formula & symmetry & case & method & remark & result \\
\hline
Ir$_2$Si & Pnma & Co$_\text{Si}$, 1 out of 8 & r²SCAN & - & lattice constant a 5.257 Å; lattice constant b 3.995 Å; lattice constant c 7.674 Å; mean distance from the doped site to its 7 nearest neighbours 2.526 Å; change in volume per atom -0.117 % \\
ZrHf$_4$S$_4$Se$_6$ & - & Sb$_\text{Se}$ (site 4 of 6) in a sheet, doped with 8.33% antimony & HSE & doubtful & net spin moment of the cell 0.000 μB; largest spin moment on one atom 0.000 μB \\